Task: estimate the LDA result for a Fe substitutional on Be (Fe_Be) in B2 BeCu (1 out of 16).
Answer: mean density of states in a window of roughly ±0.4 eV centred on EF 0.303 states/eV per atom, net spin magnetic moment per cell 0.053 Bohr magnetons, largest on-site spin moment 0.073 Bohr magnetons and near-EF spin polarization -20.51 %

Q: What does r2SCAN give for a P substitutional on Ru (P_Ru) in ruthenium oxide (RuO2) (P42/mnm) (P doping level: 6.25%)?
A: The mean density of states in a window of roughly ±0.4 eV centred on EF is 0.560 states/eV per atom.

Task: estimate the AM05 result for Ca substituting for Sc in K2ScRuO6 (Fm-3m) (1 in 4).
Answer: mean density of states in a window of roughly ±0.4 eV centred on EF 0.387 states/eV per atom

Task: estimate the r2SCAN result for hafnium nickel silicide (HfNi6Si6) (P6/mmm).
Answer: mean density of states in a window of roughly ±0.4 eV centred on EF 0.507 states/eV per atom

Q: What does PBEsol give for a neutral Se vacancy in Sc10As3Se3 (P-62m) (32-atom cell)?
A: The mean density of states in a window of roughly ±0.4 eV centred on EF is 0.819 states/eV per atom.

Q: What does r2SCAN give for Zn substituting for Ti in B11 TiAu (P4/nmm) (1 in 16)?
A: The mean density of states in a window of roughly ±0.4 eV centred on EF is 0.616 states/eV per atom.

Q: What does HSEsol give for a neutral Hf vacancy defect (v_Hf) in C1 Hf2 Sn1 (R-3m) (28-atom simulation cell)?
A: The mean density of states in a window of roughly ±0.4 eV centred on EF is 0.269 states/eV per atom.

Q: What does HSE12s give for a Pd substitutional on Pt (Pd_Pt) in Mo-Ru-Pt-Al compound Mo5RuPtAl (Pmm2) (1 out of 4)?
A: The mean density of states in a window of roughly ±0.4 eV centred on EF is 0.452 states/eV per atom.